Simulation summary

When the aqueous-phase complex formation equilibrium [Ce(H2O)8]³⁺ + H2PO4⁻ ⇄ [Ce(H2PO4)(H2O)7]²⁺ + H2O (ligand, in any protonation state: phosphate) is calculated with r2SCAN-D4/SMD//B3LYP-D4 with no outer waters (remark: the same calculation in ωB97M-V/SMD missed its lab check; the method's mean absolute error on like measurements is 8.8 log units; Ce's f orbital was held fixed, which can move it by several kJ/mol), the log10 of the stability constant at 25 °C is 5.0.

When interstitial F in amorphous InGaZnO4 (cooled at 3 K/ps) (at a site where it rests at charge -1 as a fluoride ion, with F bonded to Zn at 2.09 Å, Ga at 2.13 Å, In at 2.32 Å, Fermi level at the conduction band minimum, against ½F2) is calculated with hybrid DFT (HSE06) (remark: a learned potential made the glass; not checked against measurements; one site in one model), the formation energy in charge state -1 is -2.98 eV.

When CH2C(O)CHC(CH2)O* → CH2C(O)CHC(CH)O* + H* on Rh(111) precovered with 6.0 O/nm² (1.01 nm² of surface per periodic cell) is calculated with harmonic transition-state theory on r2SCAN+rVV10//rev-vdW-DF2 (remark: the same calculation in rev-vdW-DF2 missed its lab check on clean surfaces' barriers; the slab's lower magnetic state isn't used), the log10(kf/s⁻¹) at 200 °C is -0.4, the log10(kf/s⁻¹) at 300 °C is 2.1, the log10(kf/s⁻¹) at 400 °C is 3.9 and the log10 of the backward rate constant in site⁻¹ s⁻¹ at 300 °C and unit coverages is 10.7.

We ran r2SCAN with spin–orbit coupling + Boltzmann transport with a constant mean free path on tetragonal ZnPt5As (No. 123) (geometry optimized at the r²SCAN level) (remark: not checked against measurements) and found that its transverse orbital magnetoresistance Δρ/ρ at Bλ = 100 T nm (averaged over three axes) is 1.2 %, its transverse orbital magnetoresistance Δρ/ρ at Bλ = 1000 T nm (averaged over three axes) is 32 %, its longitudinal orbital magnetoresistance Δρ/ρ at Bℓ = 100 T nm, averaged over three axes is 0.39 % and its longitudinal orbital magnetoresistance Δρ/ρ at Bℓ = 1000 T nm, averaged over three axes is 12 %.

We ran ωB97M-V//ωB97X-D3(BJ) on the gas-phase dissociative electron attachment e⁻ + ZnEtI → ZnI + C2H5⁻ (remark: not checked against measurements) and found that its thermodynamic threshold (T = 0 K) is 3.06 eV.

When a free pair of neutral boron and strontium atoms (lowest state found, impact parameter b = 0, vs. Ecm) is calculated with scalar-relativistic ωB97M-V (remark: not checked against measurements), the apsis of the collision at 1000 eV is 0.372 angstrom and the apsis of the collision at 3000 eV is 0.2243 angstrom.

When a defect pair of H in an interstitial position and a C substitutional on O in α-quartz SiO2 (lowest-energy configuration for each charge state) is calculated with DFT (r2SCAN) (remark: the supercell may bias an open shell's anisotropy; not checked against measurements), the lowest principal value of the force dipole tensor at defect charge q = 0 (positive when it dilates the crystal) is 0.3 eV, the intermediate eigenvalue of the elastic dipole tensor in charge state 0 (positive for lattice expansion) is 0.9 eV and the largest eigenvalue of the defect force-dipole tensor at charge 0 (positive when the defect expands the lattice) is 6.3 eV.

When tricarbonyl(trimethylenemethane)ruthenium adsorbed on amorphous Al2O3 with 7.2 OH per nm² (1.11 nm² cell, gas at 10 Pa) is calculated with transition-state theory on rev-vdW-DF2//r2SCAN+rVV10 (remark: not checked against measurements; one patch of a glass that a learned potential made; the slab has a lower form), the log10(θ) at adsorption-desorption equilibrium for the intact molecule, 250 °C, reactions ignored is -7.9.